## rhombohedral Y₈Sb₄AsSe₃ in R3̄m
r²SCAN+rVV10 results
L* (CIELAB colour): 63
CIELAB a*: 0.00
colour coordinate b*: -4
chroma in the CIE L*a*b* colour space: 4

## MgZn2-type TmTc₂
r2SCAN results
L* (CIELAB colour): 83
CIELAB a*: 1
colour coordinate b*: 2
chroma in the CIE L*a*b* colour space: 2

## monoclinic Ca₃Al₂Sn₄ in C2/m
r2SCAN results
L* (CIELAB colour): 78
CIELAB a*: 0.00
colour coordinate b*: -3
chroma in the CIE L*a*b* colour space: 3

## orthorhombic Pd₈Ge₂As in Immm
r2SCAN results
L* (CIELAB colour): 81
CIELAB a*: 1
colour coordinate b*: 5
chroma in the CIE L*a*b* colour space: 5

## TaVPt2 in P4/mmm
r2SCAN results
L* (CIELAB colour): 81
CIELAB a*: -1
colour coordinate b*: 4
chroma in the CIE L*a*b* colour space: 4

## rhombohedral Zr₄SnSe₈ in R3̄m
r²SCAN+rVV10 results
L* (CIELAB colour): 69
CIELAB a*: -5
colour coordinate b*: 8
chroma in the CIE L*a*b* colour space: 9

## rhombohedral Rh₄Zn₃In in R3̄m
r2SCAN results
L* (CIELAB colour): 77
CIELAB a*: -3
colour coordinate b*: 0.00
chroma in the CIE L*a*b* colour space: 3

## Fe2RuGe in Pmmm
r2SCAN results
L* (CIELAB colour): 80
CIELAB a*: 0.00
colour coordinate b*: 0.00
chroma in the CIE L*a*b* colour space: 1

## orthorhombic Mg₃PtIn in Pmmn
r2SCAN results
L* (CIELAB colour): 87
CIELAB a*: 2
colour coordinate b*: 1
chroma in the CIE L*a*b* colour space: 2

## tetragonal LaNb₂Al₄ in I4/mmm
r2SCAN results
L* (CIELAB colour): 77
CIELAB a*: -2
colour coordinate b*: -5
chroma in the CIE L*a*b* colour space: 6

## orthorhombic La₃NiAu₃ in Imm2
r2SCAN results
L* (CIELAB colour): 78
CIELAB a*: 2
colour coordinate b*: 2
chroma in the CIE L*a*b* colour space: 3

## tetragonal SrScMgPt₂ in I4̄m2
r2SCAN results
L* (CIELAB colour): 72
CIELAB a*: 2
colour coordinate b*: 7
chroma in the CIE L*a*b* colour space: 7